Computed values

[r2SCAN meta-GGA] Mn2CuZn12 (space group Pmmm, #47): Mn 3d PDOS at E_F (states/eV/Mn atom) = 0.56, Cu 3d PDOS at E_F (states/eV/Cu atom) = 0.070, Zn 3d PDOS at E_F (states/eV/Zn atom) = 0.007
[r2SCAN meta-GGA] NiRuSb6 (space group C2/m, #12): Ni 3d PDOS at E_F (states/eV/Ni atom) = 0.022, Ru 4d PDOS at E_F (states/eV/Ru atom) = 0.013, Sb 5s PDOS at E_F (states/eV/Sb atom) = 0.002, Sb 5p PDOS at E_F (states/eV/Sb atom) = 0.010
[r2SCAN meta-GGA] Nb2Ru5CuB2 (space group P4/mbm): Nb 4d PDOS at E_F (states/eV/Nb atom) = 0.57, Ru 4d PDOS at E_F (states/eV/Ru atom) = 0.83, Cu 3d PDOS at E_F (states/eV/Cu atom) = 0.66, B 2p PDOS at E_F (states/eV/B atom) = 0.10
[r2SCAN meta-GGA] TiNbCu (space group P2_1/m, #11): Ti 3d PDOS at E_F (states/eV/Ti atom) = 1.00, Nb 4d PDOS at E_F (states/eV/Nb atom) = 0.74, Cu 3d PDOS at E_F (states/eV/Cu atom) = 0.13